Simulation summary

Crystal & System & Method & Remark & Result \\
\hline
clean Cu(111) & C atom (bonded to 3 C, and to Cu of the surface) of intact adsorbed benzaldehyde, coverage 1.14 per nm² & r2SCAN+rVV10 & - & shortest bond length C-C 1.43 Å; longest bond length C-C 1.44 Å; bond length C-Cu (to the surface) 2.17 Å; height above the adsorbate-free surface's top heavy atom 2.2 Å \\
clean W(110) & C atom (bonded to 3 C and Ru) of intact adsorbed Ru(EtCp)2, coverage 0.88 per nm² & r2SCAN+rVV10 & partly dissociated, with a bond stretched by over 18% & shortest bond length C-C 1.43 Å; longest bond length C-C 1.50 Å; bond length C-Ru 2.23 Å; height above the adsorbate-free surface's top heavy atom 3.6 Å \\
clean α-Al$_2$O$_3$(0001) surface & C atom (bonded to 3 C and Pt) of intact adsorbed Pt(MeCp)Me3, coverage 0.73 per nm² & r2SCAN+rVV10 & - & shortest bond length C-C 1.41 Å; longest bond length C-C 1.49 Å; bond length C-Pt 2.37 Å; height above the adsorbate-free surface's top heavy atom 2.8 Å \\
Si(100)-(2×1), with one H on each dimer atom & C atom (in C6H10; bonded to 2 C, and to Si of the surface; one of 2 alike) of reacted 3-hexyne (inserted into a surface Si-Si bond), coverage 0.85 per nm² & r2SCAN+rVV10 & other products may be lower & shortest bond length C-C 1.35 Å; longest bond length C-C 1.52 Å; bond length C-Si (to the surface) 1.89 Å; height above the adsorbate-free surface's top heavy atom 1.6 Å \\
gaseous 2,3-dimethyl-1,3-butadiene (dmbd) & C atom (bonded to 3 C; one of 2 alike), isolated molecule & r2SCAN+rVV10 & - & shortest bond length C-C 1.34 Å; longest bond length C-C 1.50 Å \\
clean Mo(110) & C atom (bonded to 2 C, and to 3 Mo of the surface; one of 2 alike) of intact adsorbed 3-hexyne, coverage 0.89 per nm² & r2SCAN+rVV10 & - & shortest bond length C-C 1.41 Å; longest bond length C-C 1.51 Å; shortest bond length C-Mo (to the surface) 2.14 Å; longest bond length C-Mo (to the surface) 2.32 Å; height above the adsorbate-free surface's top heavy atom 1.6 Å \\
clean Ir(111) & C atom (bonded to 2 C and N, and to Ir of the surface) of intact adsorbed aniline, coverage 0.98 per nm² & r2SCAN+rVV10 & - & shortest bond length C-C 1.44 Å; longest bond length C-C 1.47 Å; bond length C-N 1.45 Å; bond length C-Ir (to the surface) 2.18 Å; height above the adsorbate-free surface's top heavy atom 2.0 Å \\
bare RuAl(110) surface & C atom (in C11H22HfN3; bonded to 2 C and Hf, and to Al and Ru of the surface) of reacted HfCp(NMe2)3 (split into C11H22HfN3 (on Al and Ru) and H (on Ru)), coverage 1.00 per nm² & r2SCAN+rVV10 & other products may be lower & shortest bond length C-C 1.46 Å; longest bond length C-C 1.49 Å; bond length C-Hf 2.53 Å; bond length C-Al (to the surface) 2.14 Å; bond length C-Ru (to the surface) 2.21 Å; height above the adsorbate-free surface's top heavy atom 1.7 Å \\
gaseous (tert-butyl)tris(dimethylamido)tin (Sn(tBu)(NMe2)3) & C atom (bonded to 3 C and Sn), isolated molecule & r2SCAN+rVV10 & - & shortest bond length C-C 1.52 Å; longest bond length C-C 1.53 Å; bond length C-Sn 2.19 Å \\
amorphous InGaZnO$_4$ surface with OH at an areal density of 6.9 nm⁻² & C atom (in a molecule with no bond to the surface; bonded to 3 C and Ru; one of 2 alike) of intact adsorbed Ru(EtCp)2, coverage 0.86 per nm² & r2SCAN+rVV10 & one small patch, and a learned potential made the glass; the surface is metastable, as it has a lower form & shortest bond length C-C 1.43 Å; longest bond length C-C 1.49 Å; bond length C-Ru 2.19 Å; height above the adsorbate-free surface's top heavy atom 2.8 Å \\
α-cristobalite SiO2(101) with 4.9 single silanols per nm² & C atom (in a molecule with no bond to the surface; bonded to 2 C; one of 2 alike) of intact adsorbed 3-hexyne, coverage 0.61 per nm² & r2SCAN+rVV10 & - & shortest bond length C-C 1.21 Å; longest bond length C-C 1.46 Å; height above the adsorbate-free surface's top heavy atom 1.7 Å \\
diamond(111), with one H on each top C atom & surface C atom (bonded to 4 C; 0.5 Å below the surface's top heavy atom; one of 16 alike) & r2SCAN+rVV10 & - & shortest bond length C-C 1.53 Å; longest bond length C-C 1.55 Å \\
clean NiSi(010) surface (indexed in Pnma with b as the shortest axis) & C atom (bonded to 2 C and O, and to Ni of the surface) of intact adsorbed acetylacetone (enol), coverage 0.89 per nm² & r2SCAN+rVV10 & the thin slab distorts; the surface is metastable, as it has a lower form & shortest bond length C-C 1.38 Å; longest bond length C-C 1.49 Å; bond length C-O 1.39 Å; bond length C-Ni (to the surface) 2.38 Å; height above the adsorbate-free surface's top heavy atom 2.0 Å \\
hydroxylated monoclinic HfO2(-111), with 2.3 terminal OH and 2.3 bridging OH per nm² & C atom (in C8H13HfO; bonded to 3 C and Hf) of the adsorbed product of the step O-H* + Hf(MeCp)2Me(OMe) → O-Hf(MeCp)Me(OMe)* + MeCpH, coverage 0.76 per nm² & r2SCAN+rVV10 & the product may have lower forms & shortest bond length C-C 1.41 Å; longest bond length C-C 1.49 Å; bond length C-Hf 2.59 Å; height above the adsorbate-free surface's top heavy atom 2.7 Å \\
clean Rh(111) & C atom (in C8H10O2Ru; bonded to 3 C and Ru; one of 2 alike) of the adsorbed product of the step Ru(dmbd)(CO)3 → Ru(dmbd)(CO)2* + CO* (dmbd = 2,3-dimethylbutadiene), coverage 1.01 per nm² & r2SCAN+rVV10 & the product may have lower forms & shortest bond length C-C 1.42 Å; longest bond length C-C 1.49 Å; bond length C-Ru 2.21 Å; height above the adsorbate-free surface's top heavy atom 4.3 Å \\
gaseous 1-methylcyclopentadiene (MeCpH) & C atom (bonded to 3 C), isolated molecule & r2SCAN+rVV10 & - & shortest bond length C-C 1.35 Å; longest bond length C-C 1.50 Å \\
clean Co(0001) & C atom (in C10H8Co; bonded to 2 C and Co, and to 2 Co of the surface; one of 2 alike) of reacted CoCp2 (split into C10H8Co (on Co) and 2 × H (on Co)), coverage 1.19 per nm² & r2SCAN+rVV10 & other products may be lower & shortest bond length C-C 1.45 Å; longest bond length C-C 1.46 Å; bond length C-Co 2.13 Å; shortest bond length C-Co (to the surface) 1.95 Å; longest bond length C-Co (to the surface) 2.36 Å; height above the adsorbate-free surface's top heavy atom 1.9 Å \\
bare Ta(110) & C atom (in C8H10O2Ru; bonded to 3 C and Ru; one of 2 alike) of the adsorbed product of the step Ru(dmbd)(CO)3 → Ru(dmbd)(CO)2* + CO* (dmbd = 2,3-dimethylbutadiene), coverage 0.81 per nm² & r2SCAN+rVV10 & the product may have lower forms & shortest bond length C-C 1.43 Å; longest bond length C-C 1.50 Å; bond length C-Ru 2.18 Å; height above the adsorbate-free surface's top heavy atom 4.2 Å \\
bare, unpassivated (001) surface of the C54 polymorph of TiSi$_2$ & C atom (bonded to 2 C and N; one of 2 alike) of intact adsorbed benzotriazole, coverage 0.64 per nm² & r2SCAN+rVV10 & the thin slab distorts; the surface is metastable, as it has a lower form & shortest bond length C-C 1.39 Å; longest bond length C-C 1.40 Å; bond length C-N 1.39 Å; height above the adsorbate-free surface's top heavy atom 2.6 Å \\
clean monoclinic ZrO$_2$($\bar{1}$11) slab & C atom (bonded to 3 C and Ru; one of 2 alike) of intact adsorbed Ru(EtCp)2, coverage 0.75 per nm² & r2SCAN+rVV10 & - & shortest bond length C-C 1.43 Å; longest bond length C-C 1.50 Å; bond length C-Ru 2.17 Å; height above the adsorbate-free surface's top heavy atom 4.6 Å \\
clean (100) facet of the cubic polymorph of TaN (distorted structure) & C atom (in C4F2; bonded to 2 C, and to Ta of the surface) of reacted hexafluorobutadiene (split into C4F2 (on N and Ta) and 4 × F (on Ta)), coverage 0.65 per nm² & r2SCAN+rVV10 & the thin slab distorts; the surface is metastable, as it has a lower form; other products may be lower & shortest bond length C-C 1.37 Å; longest bond length C-C 1.39 Å; bond length C-Ta (to the surface) 2.13 Å; height above the adsorbate-free surface's top heavy atom 1.4 Å \\
unpassivated germanium (100) in the p(2×2) tilted-dimer structure & C atom (bonded to 2 C and O) of intact adsorbed acetylacetone (enol), coverage 0.78 per nm² & r2SCAN+rVV10 & - & shortest bond length C-C 1.35 Å; longest bond length C-C 1.49 Å; bond length C-O 1.36 Å; height above the adsorbate-free surface's top heavy atom 2.1 Å \\
bare NiAl(110) surface & C atom (in C4F4; bonded to 2 C, and to Ni and Al of the surface) of reacted hexafluorobutadiene (split into 2 × F (on Al) and C4F4 (on Al and Ni)), coverage 1.08 per nm² & r2SCAN+rVV10 & other products may be lower & shortest bond length C-C 1.35 Å; longest bond length C-C 1.46 Å; bond length C-Ni (to the surface) 2.03 Å; bond length C-Al (to the surface) 2.22 Å; height above the adsorbate-free surface's top heavy atom 1.7 Å \\
Si$_{0.5}$Ge$_{0.5}$(100)-(2×1) slab whose dimer atoms each carry one H & C atom (in C5H11O2; bonded to 4 C) of reacted tBuCOOH (turned into C5H11O2 (with H from the slab, on Si)), coverage 0.82 per nm² & r2SCAN+rVV10 & one random arrangement of the alloy; other products may be lower & shortest bond length C-C 1.53 Å; longest bond length C-C 1.54 Å; height above the adsorbate-free surface's top heavy atom 3.4 Å \\
bare AlN(10$\bar{1}$0) surface & C atom (in C5H7O2; bonded to 2 C and O) of reacted acetylacetone (enol) (split into C5H7O2 (on Al and N) and H (on N)), coverage 1.08 per nm² & r2SCAN+rVV10 & other products may be lower & shortest bond length C-C 1.34 Å; longest bond length C-C 1.49 Å; bond length C-O 1.37 Å; height above the adsorbate-free surface's top heavy atom 2.5 Å \\